DFT results

## hexagonal La2O3 (P-3m1), Zn on La's site, charge -2, spin 1/2, about Cs symmetry, nucleus: La with 7 O at 2.39 to 2.73 Å, 5.54 Å from the atom with the most spin
r²SCAN on HSE06 geometries results
remark: this charge is never the stable one; the isotropic part lacks core polarization
isotropic part of the ¹³⁹La hyperfine tensor: 27.6 MHz
anisotropic ¹³⁹La hyperfine coupling constant b (A∥ = a + 2b): 0.98 MHz